{"compound": "In3SbTe2", "space_group": "Immm, #71", "system": "(100)-oriented surface, 8.6 Å thick film", "method": "SCAN+rVV10", "work function [eV]": 4.6}
{"compound": "Sn2Si5C", "space_group": "Cm, #8", "system": "(010)-oriented surface, 5.8 Å thick film", "method": "DFT (LDA)", "work function [eV]": 4.9}
{"compound": "Al2Ir3Mo", "space_group": "P4/mmm, #123", "system": "(110)-oriented surface, 8.1 Å thick film", "method": "DFT (LDA)", "work function [eV]": 5.1}
{"compound": "InHf5", "space_group": "P-62m, #189", "system": "(10-10)-oriented surface, 9.4 Å thick film", "method": "DFT (LDA)", "work function [eV]": 3.0}